First-principles data

With DFT (r2SCAN), we obtain for Sr2CuO4 [I4/mmm, tetragonal] a crystal density of 5.54 g/cm^3, a decomposition energy (negative if stable) of 33 meV/atom and a cohesive energy (E_coh) of 4.71 eV atom⁻¹.